Calculations on a single germanium vacancy near the boundary between SiO2 and (001) Si0.5Ge0.5 pseudomorphically strained to silicon (depth in Si0.5Ge0.5 = 6.2 Å relative to interface 2, first-shell neighbours 2×Ge, 2×Si) with HISS (remark: one site in one model; one charge is only metastable; not converged with the cell's size; the same calculation in HSE06 missed its lab check) yield a transition level above valence band of Si0.5Ge0.5 (+1/0) of -0.05 eV.